Calculated properties

anatase-type TiO₂ containing 1 interstitial H and 1 Ti-site Gd for every 16 formula units, lowest-energy config. found, stress = 0, SG Pm, ideal anatase axes a ≤ b; r2SCAN+rVV10 (remark: this method missed its lab check; functionals disagree on whether it's polar); ω_soft (E ∥ a): 247 cm⁻¹; soft-mode frequency along the b axis: 250 cm⁻¹; soft-mode frequency ωs in the c direction: 279 cm⁻¹; soft-mode fraction of the ionic dielectric constant along a: 0.54; relative weight of the soft mode in the phonon part of the permittivity (E ∥ b): 0.32; fraction of the c-axis ionic permittivity due to the soft mode: 0.15